Calculations on C12H14CuN4O4 in P21 with r2SCAN+rVV10 yield a Cu 3d orbital occupancy per atom of 9.3, a band center ε_3d − E_VBM of occupied Cu states of -2.26 eV, a C 2p orbital occupancy per atom of 2.6, a band center ε_2p − E_VBM of occupied C states of -5.48 eV, an O 2p orbital occupancy per atom of 4.7 and a band center ε_2p − E_VBM of occupied O states of -3.73 eV.
Calculations on Pd6AuBi in P4/mmm with DFT-r2SCAN yield a Bi 6p orbital occupancy per atom of 2.9 and a Bi 6p-band center vs. EF (occupied states) of -4.53 eV.